At the r2SCAN meta-GGA level, a Ga atom (neighbours O at 1.79, 1.81, 1.86 and 1.92 Å; nearest metal Zn at 2.86 Å; 4.04 Å from the defect) at an O vacancy (charge +1; the missing O was bonded to 1 Ga and 3 Zn; nearest metals Ga at 1.8 Å, Zn at 1.9 Å, Zn at 2.1 Å, Zn at 2.6 Å and Zn at 3.3 Å) in a-In–Ga–Zn–O with cation ratio In:Ga:Zn = 1:3:6 (remark: not checked against measurements; a learned potential made the glass; this method's Ga and In couplings were 30 to 70% too small in two measured radicals; the isotropic part lacks core polarization; this form is never the stable one in HSE06) shows an isotropic ⁶⁹Ga hyperfine coupling of 28.6 MHz, a principal ⁶⁹Ga hyperfine value (smallest in size) of 27.0 MHz, a principal ⁶⁹Ga hyperfine value (middle in size) of 27.2 MHz and a principal ⁶⁹Ga hyperfine value (largest in size) of 31.6 MHz.
According to HSE06 hybrid DFT, polar o-HfO2 with 18.8% of the cations replaced by Fe and 4.69% of the O sites left vacant as compensation (zero external stress, one Hf26Fe6O61 SQS supercell, one domain, index 1 for the long axis and 3 for the polar axis, pointing along P relative to fluorite) (remark: not checked against measurements) has a piezoelectric constant e33 of -1.33 C/m², a piezoelectric constant e31 of -1.83 C/m², a piezoelectric constant e32 of -1.31 C/m², a piezoelectric constant e15 of -0.20 C/m² and a piezoelectric constant e24 of 0.47 C/m².
At the transition-state theory on r²SCAN+rVV10 level, tricarbonyl(trimethylenemethane)ruthenium adsorbed on a full inhibitor layer of (dimethylamino)trimethylsilane (bound by SiMe3(NMe2) + H* → SiC3H9* + C2H7N; 2.5 per nm²) on disordered RuO2 layer on Ru(0001), with 3.8 OH per nm² (a model of ruthenium's native oxide) (1.57 nm² cell, gas at 10 Pa) (remark: not checked against measurements; one patch of a glass that a learned potential made; with estimated vibrations) shows a log10 of the equilibrium fractional coverage by the intact molecule, ignoring reactions (250 °C) of -9.3.
According to optB88-vdW//rev-vdW-DF2, the reaction H2* → 2 H* on Si-terminated tetragonal MoSi2(112) precovered with 3.2 CH per nm² (1.24 nm² cell) (remark: the same calculation in rev-vdW-DF2 missed its lab check on clean surfaces' barriers; the surface itself rearranges; it binds differently on the clean surface) has an energy of the transition state less that on the clean surface, both relative to the gas of -0.17 eV.